DFT results

We ran rev-vdW-DF2 on CH3N(CH2)CH3 adsorbed on Al-terminated D023-ZrAl3(110) (remark: this method missed its lab check) and found that its formation energy relative to CH4(g), NH3(g) and H2(g) is 1.56 eV. When SiH3(ads) on Cl-precovered Mo(321) with an Cl areal density of 7.2 × 10^14 cm⁻² (surface cell area 1.11 nm²) is calculated with optB88-vdW//rev-vdW-DF2 (remark: the same calculation in rev-vdW-DF2 missed its lab check on clean surfaces), the formation energy relative to SiH4(g) and H2(g) is -1.55 eV and the change in E_ads with respect to the pristine surface (positive = less strongly bound) is 0.69 eV. When an As vacancy near the interface of pseudomorphic In0.5Ga0.5P on GaAs(001) (4.9 Å into the GaAs from interface 1, at a site bonded to 4 Ga, Fermi level at the VBM of GaAs, against grey As) is calculated with DFT-r2SCAN (remark: one site in one model; not checked against measurements), the formation energy (q = +3) is 3.84 eV, the formation energy (q = +2) is 3.67 eV, the formation energy (q = +1) is 3.24 eV, the formation energy (q = 0) is 3.72 eV and the formation energy (q = -1) is 4.17 eV. We ran rev-vdW-DF2 on SiH2Cl adsorbed on Si-terminated IrSi(011) (axes b < a < c) precovered with 4.4 PF3 per nm² (1.57 nm² cell) (remark: this method missed its lab check on clean surfaces) and found that its formation energy relative to SiH4(g), HCl(g) and H2(g) is -1.42 eV and its change in E_ads with respect to the pristine surface (positive = less strongly bound) is 1.01 eV. We ran RPBE//rev-vdW-DF2 on AlI2 adsorbed on Al/Co-terminated CoAl(110) precovered with 6.6 Cl per nm² (0.91 nm² cell) (remark: the same calculation in rev-vdW-DF2 missed its lab check on clean surfaces; an adsorbed state may be short-lived) and found that its E_form (ref. Al(s), HI(g), H2(g)) is -2.16 eV. We ran DFT-r2SCAN on interstitial Na near the interface of HfO2/SiO2 on Si(001) (model 2) (2.8 Å into the amorphous SiO2 from interface 3, the second interface of SiO2 with HfO2, bonded to 2 O at charge +1, Fermi level at the VBM of Si, against bcc Na) (remark: one site in one model; not checked against measurements) and found that its formation energy (q = +1) is -2.13 eV. We ran optB88-vdW//rev-vdW-DF2 on cyclo[CCCHCHCHCH] adsorbed on Ir(100) (remark: the same calculation in rev-vdW-DF2 missed its lab check) and found that its formation energy relative to CH4(g) and H2(g) is 4.97 eV. When substitutional N at the C site near the interface between SiO2 and the polar faces of 4H-SiC (3.9 Å into the 4H-SiC from interface 1, the Si face, (0001), of 4H-SiC against SiO2, at a site bonded to 4 Si, Fermi level at the VBM of 4H-SiC, against N2 molecules and graphite) is calculated with DFT-r2SCAN (remark: one site in one model; a charge may be bound only by the small cell; not checked against measurements), the formation energy (q = 0) is 0.65 eV.